First-principles data

| compound | system | theory | remark | core-level In 3d binding-energy shift (relative to its element's mean in the defect-free film) [eV] |
|---|---|---|---|---|
| low-density non-crystalline InGaZnO4 (mass density 4.75 g/cm³) | In atom (neighbours O at 2.07, 2.08, 2.09, 2.26 and 2.49 Å; nearest metal Ga at 3.21 Å; 2.81 Å from the defect) at interstitial H (charge +1; as a hydroxyl; nearest metals In at 2.7 Å, In at 2.8 Å, Zn at 2.9 Å, In at 3.2 Å and In at 3.6 Å) | LAK ΔSCF on r2SCAN geometries | not checked against measurements; a learned potential made the glass; includes a lasting rearrangement of the glass; without the cell's charged background, about 0.2 eV higher per unit of positive charge | 0.48 |